Simulation summary

SmSeCl (space group Pmmn) by r2SCAN+rVV10 → hole density-of-states effective mass 1.5 m_e, effective density of states in the valence band at 300 K 4.7e+19 cm^-3, energy offset between the first and second valence bands 0.01 eV
V$_{2}$P (space group Pnma) by r²SCAN → electronic DOS at the Fermi energy 0.64 per eV per atom